Computed values

Within r2SCAN, Ta2GaC in R-3m, #166 is found to have an electronic density of states near the Fermi level (within about 0.2 eV) of 0.441 states/eV per atom, an average vF of 5.312 10⁵ m/s, a G_VRH of 61.81 GPa, a modulus of elasticity (Hill average) of 167.8 GPa, an elastic stiffness coefficient c11 of 335.7 GPa and an elastic stiffness coefficient c12 of 121.1 GPa. Within PBEsol, FeNi2Au in R-3m, #166 (+1.5% equibiaxial strain in (0001), other strain components zero) is found to have an electronic density of states near the Fermi level (within about 0.2 eV) of 0.962 states/eV per atom, an average vF of 3.460 10⁵ m/s, a DOS spin polarization near EF of -65.24 %, a largest single-site spin moment (m_max) of 2.759 μ_B, an E_strained − E_unstrained of 7.005 meV/atom and a mean in-plane stress (negative in compression) of 5.741 GPa. Within r2SCAN, Sr2ZrTaO6 in Fm-3m, #225 (uniaxial strain ∥ [110]: -1%) is found to have an electronic density of states near the Fermi level (within about 0.2 eV) of 0.196 states/eV per atom, an E_strained − E_unstrained of 0.812 meV/atom and a longitudinal stress in uniaxial tension (+) or compression (−) of -1.897 GPa. LaAu6Si2 in P4/mmm, #123 (+1.6% equibiaxial strain in (001), other strain components zero) was studied in r²SCAN+rVV10, where its electronic density of states near the Fermi level (within about 0.2 eV) equals 0.369 states/eV per atom, its E_strained − E_unstrained equals 7.062 meV/atom and its mean in-plane stress (negative in compression) equals 3.652 GPa. CaPdCuGa2 in I-4m2, #119 (at a pressure of 2.5 GPa) was studied in PBEsol (remark: doubtful: it relaxed to a cell whose proportions differ from the given one's by over 8%), where its electronic density of states near the Fermi level (within about 0.2 eV) equals 0.508 states/eV per atom. Within r2SCAN, CuNi2AuIn2 in Cmmm, #65 (uniaxial strain ∥ [001]: +3%) is found to have an electronic density of states near the Fermi level (within about 0.2 eV) of 0.588 states/eV per atom, an E_strained − E_unstrained of 7.273 meV/atom and a longitudinal stress in uniaxial tension (+) or compression (−) of 4.604 GPa. Nb3TaVN5 in Cm, #8 (+2% equibiaxial strain in (001)) was studied in optB88-vdW (remark: doubtful: the average over energy may be far from the value at the Fermi level itself, and can even change the other way), where its electronic density of states near the Fermi level (within about 0.2 eV) equals 0.133 states/eV per atom. IrCo6 in R-3m, #166 was studied in GAM, where its electronic density of states near the Fermi level (within about 0.2 eV) equals 1.171 states/eV per atom, its DOS spin polarization near EF equals -69.38 % and its largest single-site spin moment (m_max) equals 1.919 μ_B.